Sn4NdSb5 [R-3m] by r2SCAN+rVV10 => formation energy -0.22 eV atom⁻¹